r2SCAN+D3(BJ)-ATM gives Ge₂Sn₄SiC [Amm2] (+1.6% uniaxial strain along [100]) a density of states within about 0.2 eV of the Fermi level of 0.163 states/eV per atom, an energy relative to the unstrained cell of 1.537 meV/atom and a uniaxial stress, positive in tension of 1.277 GPa.

SOGGA11 gives ZnV₆Sb [Pm3̄] a density of states within about 0.2 eV of the Fermi level of 1.849 states/eV per atom.

HISS+SOC predicts that ZnNiAgSr [R3m] (on the lattice of SrIrNiZn) has a density of states within about 0.2 eV of the Fermi level of 0.330 states/eV per atom and a mean Fermi velocity of 7.109 10⁵ m/s.

PBEsol predicts that GaAl3N2As2 [P3m1] (on the lattice of GaAl3N2P2) has a density of states within about 0.2 eV of the Fermi level of 0.108 states/eV per atom.

OFR2 gives PtScC₂ [P4/nmm] (on the lattice of ScCoC2) a density of states within about 0.2 eV of the Fermi level of 0.209 states/eV per atom.

MS-PBEl predicts that Ru₃Mo₂Ti [P4/mmm] has a density of states within about 0.2 eV of the Fermi level of 0.826 states/eV per atom.

PBEsol predicts that Zn₂CuZr₃ [P4mm] has a density of states within about 0.2 eV of the Fermi level of 0.875 states/eV per atom, a Drude plasma energy (mean over directions) of 3.658 eV, a Drude plasma energy (in the basal plane) of 3.722 eV, a Drude plasma energy (along c) of 3.526 eV, a resistivity times mean free path, ρλ (mean over directions) of 15.12 10⁻¹⁶ Ω m² and a resistivity times mean free path, ρλ (in the basal plane) of 13.48 10⁻¹⁶ Ω m².

rVV10 gives IrTiGe [P6̄m2] (+0.75% uniaxial strain along [0001]) a density of states within about 0.2 eV of the Fermi level of 0.706 states/eV per atom and a mean Fermi velocity of 4.002 10⁵ m/s.

HSE06 gives infinite-layer CuCaO₂ (+1.5% uniaxial strain along [110], other dimensions held) a density of states within about 0.2 eV of the Fermi level of 0.142 states/eV per atom, an energy relative to the unstrained cell of 2.995 meV/atom and a uniaxial stress, positive in tension of 5.391 GPa.

HSE06 predicts that ordered Ba₀.₅Sr₀.₅Mg [P4/mmm] has a density of states within about 0.2 eV of the Fermi level of 0.849 states/eV per atom and a mean Fermi velocity of 3.925 10⁵ m/s.

LAK gives VW₃ [P4/mmm] (remark: doubtful) a density of states within about 0.2 eV of the Fermi level of 0.343 states/eV per atom.

N12 predicts that CaScNi2Ga2 [P-3m1] has a density of states within about 0.2 eV of the Fermi level of 0.754 states/eV per atom.